Simulation summary

r²SCAN gives Y4Ni2Ru2Ga (Cm) a mean distance from Ni to its 2 nearest neighbours of 2.461 Å and a mean distance from Ru to its 2 nearest neighbours of 2.485 Å.
GGA-PBEsol predicts that Y4CoNi2Ga (Pmm2) has a mean distance from Ni to its 2 nearest neighbours of 2.484 Å.